We ran mBJ on orthorhombic ZnGeN2 [Pna21] (+2.25% uniaxial strain along [100]) and found that its effective mass of electrons is 0.24 mₑ. When SrMg₄Ag₅ [P4/mmm, no. 123] is calculated with PET-OMat-S (machine-learned potential) (remark: without LO-TO splitting), the highest phonon wavenumber at q = 0 (without LO–TO splitting) is 240 cm⁻¹.